Simulation summary

| compound | system | method | remark | Cl–Ti bond length to the surface [Å] | vertical position with respect to the top non-H surface atom prior to adsorption [Å] |
|---|---|---|---|---|---|
| bare TiN(100) | Cl atom (bonded to Ti of the surface) of the adsorbed product of the step SiCl3* → SiCl2* + Cl* (earlier: Si2Cl6 dissociates at its bond to SiCl3; SiCl3 = trichlorosilyl), coverage 0.86 per nm² | r2SCAN+rVV10 | the program warned about the relaxation's electronic state; the product may have lower forms | 2.31 | 2.4 |